We ran hybrid DFT (HSE06) on FeTaF6 (space group Fm-3m) (-1% uniaxial strain along [001]) and found that its largest spin moment on one atom is 3.729 μB.
We ran BEEF-vdW on monoclinic WMoTa10 (space group C2/m, monoclinic) and found that its density of states within about 0.4 eV of the Fermi level is 1.170 states/eV per atom and its energy of mixing from Ta5Mo and Ta5W in the P2/m structure is 0.115 meV/atom.
We ran LAK on Nb2MoPt (space group Fm-3m) and found that its density of states within about 0.2 eV of the Fermi level is 1.205 states/eV per atom and its mean Fermi velocity is 3.347 10⁵ m/s.
When tetragonal Au2V3 (space group I4/mmm, tetragonal) is calculated with PET-OMat-S (machine-learned potential), the lowest optical phonon at the zone centre (negative if imaginary) is 70.06 cm⁻¹.
When tetragonal TaAs (space group I41md, tetragonal) (at 8 gigapascals) is calculated with DFT-PBEsol, the elastic constant C44 is 102.8 GPa, the Poisson's ratio (Hill average) is 0.292, the longitudinal speed of sound in a polycrystal is 5.352 km/s, the transverse speed of sound in a polycrystal is 2.899 km/s and the elastic Debye temperature is 378.8 K.
When monoclinic SnHgAg2Se2S2 (space group C2, monoclinic) is calculated with BEEF-vdW, the volume is 28.0 Å³ per atom.
When Al4GaN4As (space group Imm2) is calculated with DFT-PBEsol (remark: without LO-TO splitting), the highest zone-center phonon is 697 cm⁻¹.
When tetragonal TaTiHfN3 (space group I4mm, tetragonal) is calculated with DFT (r2SCAN), the density of states within about 0.2 eV of the Fermi level is 0.330 states/eV per atom, the Drude plasma energy (mean over directions) is 7.312 eV, the Drude plasma energy (in the basal plane) is 8.841 eV, the Drude plasma energy (along c) is 2.016 eV, the resistivity times mean free path, ρλ (mean over directions) is 8.002 10⁻¹⁶ Ω m² and the resistivity times mean free path, ρλ (in the basal plane) is 5.535 10⁻¹⁶ Ω m².